{"formula": "cubic titania", "sg": "Fm-3m, No. 225", "xc": "DFT-PBEsol", "ρ_calc [g/cm^3]": 4.849, "average nearest-neighbor distance [Å]": 2.071, "lattice constant a [Å]": 4.783, "d_min(Ti–any atom) [Å]": 2.071, "measured": "TiO2 (tetragonal): density = 4.26 g/cm³ (colourless tetragonal form)"}
{"formula": "PbCdSeTe", "sg": "R3m, No. 160", "case": "-1.5% biaxial strain in (0001), no Poisson relaxation", "xc": "RPBE", "strain energy Es [meV atom⁻¹]": 4.262, "average in-plane normal stress (+ tensile, − compressive) [GPa]": -1.514}
{"formula": "Mg3Sc2N4", "sg": "C2/c, No. 15", "case": "same cell size and shape as Mg3Al2N4", "xc": "DFT-PBE", "calculated band gap Eg [eV]": 2.54}
{"formula": "H-LaBO3", "sg": "P21/m", "case": "+2% uniaxial strain along [001]", "xc": "PBE+D3", "conduction-band effective mass [m₀]": 2.66}
{"formula": "antiperovskite Sr3NSb", "sg": "Pm-3m, No. 221", "xc": "MACE-MPA-0 (machine-learned potential)", "average volume per atom [A^3/atom]": 28.3}
{"formula": "RuMo", "sg": "R-3m", "xc": "DFT-PBE", "calculated band gap Eg [eV]": 0.00, "measured": "Mo0.5Ru0.5 (alloy): band gap = 0 eV (a metal, no gap)"}
{"formula": "tantalum(IV) sulfide", "case": "ultrathin sheet, +3% equibiaxial in-plane strain", "xc": "PET-OMat-S (machine-learned potential)", "remark": "without LO-TO splitting", "highest optical phonon frequency at Γ [cm⁻¹]": 333}
{"formula": "3R-MoSSe", "sg": "R3m", "case": "-1% biaxial strain in the (0001) plane", "xc": "DFT (LDA)", "calculated minimum direct band gap [eV]": 1.795}